First-principles data

Crystal, Space group, System, Method, Remark, Result
orthorhombic SiTi, "Pnma, No. 62", "random substitution of titanium by silicon, Ti-site fraction 12%, overall site fraction 6.2/100", r²SCAN on PBEsol geometries, many defects may have changed form on relaxing, N(E_F) 0.42 states/(eV atom)
C adatom on the Rh(111) surface with an initial N areal density of 4.0 nm⁻², -, surface cell area 1.01 nm², rev-vdW-DF2, "this method missed its lab check on clean surfaces; the layer rearranges into a higher form than its reference, and a lower one may exist", "E_f (vs. CH4(g), H2(g)) 1.82 eV; shift in adsorption energy vs. the clean surface (positive if weaker) 0.43 eV"
gas-phase reaction AlH(CH3)Cl → Al(CH3)Cl + H, -, -, CCSD(T)//PBE0-D3(BJ), not checked against measurements, Δ_rH(298 K) 353.9 kJ/mol
the gas-phase reaction HfCp2Cl2 + HF → HfCp2FCl + HCl, -, -, CCSD(T)//PBE0-D3(BJ), -, ΔH_rxn at 298 K -11.6 kJ/mol
amorphous Al2O3 with 7.2 OH per nm², -, "MoO2Cl2 adsorbed on a full inhibitor layer of 2,2,6,6-tetramethyl-3,5-heptanedione (enol) (bound by Hthd + OH* → C11H19O2* + H2O; 1.8 per nm²), less one molecule per cell,, 1.11 nm² cell", rev-vdW-DF2//r²SCAN+rVV10, not checked against measurements; one patch of a glass that a learned potential made; the slab has a lower form, "adsorption energy for molecular (undissociated) adsorption, negative if favourable -1.46 eV"
amorphous In-Ga-Zn oxide (In:Ga:Zn = 1:2:1), -, "O vacancy (charge +1; the missing O was bonded to 1 In and 2 Ga; nearest metals Ga at 1.8 Å, Ga at 2.3 Å, In at 3.3 Å, In at 3.3 Å and Ga at 3.5 Å)", r²SCAN, not checked against measurements; a learned potential made the glass; this form is never the stable one in HSE06, "square root of the second central moment of the full EPR spectrum due to In, Ga and H hyperfine interactions 142.6 mT; standard deviation of the full EPR spectrum due to In, Ga and H hyperfine splittings excluding the largest-contributing nucleus 7.3 mT; participation ratio P of the spin distribution (~170-atom cell, whole cell = 1) 0.020"
monoclinic O2Zr, -, K_{Zr}, r²SCAN, -, "closest potassium–oxygen distance, charge state +1 2.33 Å; K dopant offset from the lattice site at q = +1 0.94 Å; closest potassium–oxygen distance, charge state 0 2.31 Å; K dopant offset from the lattice site at q = 0 0.20 Å; closest potassium–oxygen distance, charge state -2 2.33 Å; K dopant offset from the lattice site at q = -2 0.19 Å"
"thermal ALD of Al3Ta on Al-terminated Al3Ta(110) from Ta(N(CH3)2)5, then Al(CH3)3", -, "doses: 10 Pa for 2 s then 100 Pa for 10 s, with 5 s purges", a mean-field microkinetic model on rev-vdW-DF2 (worse than guessing on published processes), "this model missed its lab check; the model has no sink for the precursor's carbon, so any that stays limits growth; saturation is unsure, as dense layers rebuild the surface; no growth of Al3Ta, with solid C favoured; that may be false, as this functional puts deposition too far uphill; not yet steady", net growth per cycle of aluminum at a deposition temperature of 300 °C 0.00 atoms/nm²; net growth per cycle of tantalum at a deposition temperature of 300 °C 0.00 atoms/nm²
a shorted capacitor of polar (Pca21) Hf0.5Zr0.5O2 (001) between Mo(110) electrodes, -, "8 cation planes thick, ordered alloy, bcc Mo strained to fit the film, abrupt single-domain model, polarization counted from cubic fluorite, with 1 O added for each outermost cation at its top interface, polarized away from the top interface", r²SCAN+rVV10, not checked against measurements, "polarization along the film normal for the mid-film structure at zero electric field, with respect to cubic fluorite 50.4 μC/cm²; D-field in the middle of the film 48.9 μC/cm²; out-of-plane strain at the film center relative to bulk with the same in-plane lattice parameters 0.1 %; average out-of-plane polar off-centering of cations relative to anions in the bulk 0.29 Å"
gas-phase dissociative ionization e⁻ + MoO2Cl(OMe) → MoO2Cl⁺ + OCH3 + 2 e⁻, -, -, CCSD(T)//ωB97X-D3(BJ), not checked against measurements; some of this molecule's thresholds have a large triples correction, thermochemical threshold at 0 K 13.53 eV
Ru(cyclo[C(CH2CH2)CHCHCHCHCH])(chd) adsorbed on Ru(10-15), -, "chd: 1,3-cyclohexadiene", optB88-vdW//rev-vdW-DF2, "the same calculation in rev-vdW-DF2 missed its lab check; a bond is so stretched that an adsorbate may be little more than its pieces; some starts fell apart, so it may be short-lived", "ΔE_f (vs. Ru(s), CH4(g), H2(g)) 10.17 eV"
interstitial hydrogen in an amorphous Ta2O5 stack between TiN(001) electrodes, -, "5.7 Å from the electrode's outer plane at interface 1, in the amorphous Ta2O5, 8.6×10¹³ per cm²", r²SCAN, one site in one model; includes a wider rearrangement of the stack; only one void was searched; not checked against measurements, "formation energy with E_F at the electrode Fermi level, relative to H2 molecules 0.26 eV"
Nb on Mo's site in free-standing monolayer MoS2 (2H) under 2% biaxial compression, -, -, HSE06, "such sites, shapes and spins missed their lab check", "spin magnetic moment per supercell, charge state 0 1 Bohr magnetons; nearest-neighbor distance of the Nb atom (to S) in the 0 charge state 2.40 Å; atomic charge of Nb by Bader partitioning, total charge 0 1.70 e; spin magnetic moment per supercell, charge state -1 0.0 Bohr magnetons; nearest-neighbor distance of the Nb atom (to S) in the -1 charge state 2.42 Å; atomic charge of Nb by Bader partitioning, total charge -1 1.68 e"
clean TiN(100), -, "(2,4-dimethylpentadienyl)(ethylcyclopentadienyl)ruthenium adsorbed on a full inhibitor layer of acetylacetone (enol) (bound by Hacac → C5H7O2* + ½ H2; 3.4 per nm²), 1.78 nm² supercell", transition-state theory on optB88-vdW//r²SCAN+rVV10, not checked against measurements; its electronic state is in doubt; with estimated vibrations, "150 °C rate constant for desorption as the intact molecule, as log10(k/s⁻¹) 11.2; 250 °C rate constant for desorption as the intact molecule, as log10(k/s⁻¹) 12.7"
amorphous In-Zn oxide (In:Zn = 1:3), -, "O atom (bonded to 1 In and 3 Zn; 3.86 Å from the defect) at interstitial H (charge +1; as a hydroxyl; nearest metals Zn at 2.5 Å, Zn at 2.5 Å, Zn at 2.5 Å, Zn at 2.6 Å and Zn at 2.7 Å)", r²SCAN, such values missed their lab check; a learned potential made the glass, NQCC C_Q for ¹⁷O -1.60 MHz; η_Q 0.88
gas-phase reaction MoO2Br2 + cyclo[NHSiH2NHSiH2] → MoO2(cyclo[NSiH2NHSiH2])Br + HBr, -, second reactant: a molecular model of a silazane ring of two Si; surface modeled: silicon nitride, ωB97M-V//ωB97X-D3(BJ), not checked against measurements; a structure keeps a stray imaginary mode, "Δ_rH(298 K) 14.9 kJ/mol; ΔG_rxn (100 °C, 1 bar) 22.6 kJ/mol; ΔG_rxn (200 °C, 1 bar) 25.4 kJ/mol; ΔG_rxn (300 °C, 1 bar) 28.1 kJ/mol; ΔG_rxn (400 °C, 1 bar) 30.9 kJ/mol"
aqueous reaction of water with the GaN model cluster GaCl2(H2O)-NH2 that breaks the Ga–N bond, -, "microsolvated by 3 additional waters, hydrolysis in pure water", B3LYP-D4/C-PCM, "this method missed its lab check; the metal has fewer neighbors than in many solids, so may react far more easily than its film; the metal may hold too few waters; ωB97M-V's barriers on metals are below measured ones", Gibbs free energy increase at 25 °C between the two points that define the ωB97M-V barrier 48.8 kJ/mol
gaseous FeO, -, name: iron monoxide, ωB97X-D3(BJ), -, net Hirshfeld charge on the Fe atom 0.45 e; net Hirshfeld charge on the O atom -0.45 e; net Hirshfeld spin population at the Fe site 3.58; net Hirshfeld spin population at the O site 0.42
"AlMe2Cl adsorbed on InP(100)-(2×2), ending in P dimers with one H each", -, "coverage 0.72 per nm², intact", r²SCAN+rVV10, "not checked against measurements; at best metastable, as a reacted form is lower in r2SCAN+rVV10", E(adsorbate/surface) − E(surface) − ½E([AlMe2Cl]2) -0.69 eV
monoclinic HfO2, "P21/c, No. 14", "Pd_{Hf}, total magnetic moment 0 μB for q = 0 and 1 μB for q = -1", HSE06, such values missed their lab check, emission bandwidth at 0 K for electron capture by a center of charge 0 0.60 eV
EtNH2 adsorbed on β-Si3N4(0001) with 6.0 NH2 and 6.0 NH per nm², -, 0.67 intact molecules per nm², ωB97M-V//r²SCAN+rVV10, not checked against measurements, adsorption energy (negative if bound) -0.40 eV
amorphous In-Ga-Zn-O (In:Ga:Zn = 2:1:3), -, "Zn atom (bonded to 4 O and 1 H; to 5 O without the defect; 1.84 Å from the defect) at an O vacancy holding one H (charge +1; as H on metal; the missing O was bonded to 1 In and 2 Zn; nearest metals Zn at 2.0 Å, Zn at 2.2 Å, In at 2.5 Å, Zn at 3.0 Å and In at 3.1 Å)", HSE06 on r²SCAN geometries, "such values missed their lab check; a learned potential made the glass; the sign means little, as η is near 1", nuclear quadrupole coupling constant C_Q of ⁶⁷Zn 22.3 MHz
cubic O3Y2, -, "Na_{i}, chemical potentials referenced to the elemental phases", rev-vdW-DF2 with HSE06 band edges, a lower state may be missing; not checked against measurements, defect formation energy E^f for a mid-gap Fermi level 0.75 eV; lowest-formation-energy charge state at midgap 1 e
amorphous In-Ga oxide (In:Ga = 1:5), -, "Ga atom (bonded to 4 O; 3.05 Å from the defect) at an O vacancy holding one H (charge -1; as H on metal; the missing O was bonded to 3 Ga; nearest metals Ga at 1.6 Å, In at 1.8 Å, Ga at 2.1 Å, Ga at 3.1 Å and Ga at 3.4 Å)", LAK on r²SCAN geometries, "such values missed their lab check; a learned potential made the glass; metals trap two of the electrons, and in HSE06 such forms are almost never as stable as charge +1", ⁷¹Ga QCC (C_Q) -24.0 MHz